Mo(110) with half a monolayer of O adsorbed at three-fold hollows in a (2×1) pattern, C atom (bonded to 3 F and C) of intact adsorbed CF3COOH, coverage = 0.89/nm2
functional: r2SCAN on r2SCAN+rVV10 geometries
remark: at best metastable, as a reacted form is lower
Q_Bader of C (ground state): 1.95 e
final-state partial charge on C from Bader analysis, including the charge of the core hole: 0.85 e
increase in the adsorbate's Bader electron population with the core hole (an overestimate of the charge transfer): 0.75